Calculated properties

When O₆PbSrTi₂ (#123) is calculated with DFT (LDA) (remark: doubtful: it includes the strain energy of another functional's geometry), the ΔH_f is -3.20 eV atom⁻¹.
We ran DFT (PBE) on Ge3C (P-4m2) and found that its ΔH_f is 0.53 eV atom⁻¹.
We ran DFT (PBE) on BrLiNiO₆ (#149) (remark: doubtful) and found that its ΔH_f is -0.36 eV atom⁻¹.
When O₈Ti₃Zr (#6) is calculated with DFT (PBE), the ΔH_f is -3.12 eV atom⁻¹.